Computed values

We ran rMS-RPBEl on the monoclinic Zr₂AlSi₂ (010) surface in C2/c (5.2 Å thick layer) and found that its calculated band gap is 0.00 eV.
We ran HSE on a Va_Sb× center (site 3 of 8) in monoclinic ordered In₀.₃₇₅Ga₀.₁₂₅Al₀.₅Sb in Pm (32-atom supercell, referenced to the pure elements) (remark: doubtful: it includes the strain energy of another functional's geometry) and found that its formation energy is 2.54 eV.
We ran r²SCAN on a (10-10)-oriented slab of TiPdIn (~8 Å thick) and found that its work function is 4.80 eV.
We ran LDA on the (100) surface of CsHO in Pnma (6.6 Å film) and found that its ionization energy is 3.80 eV.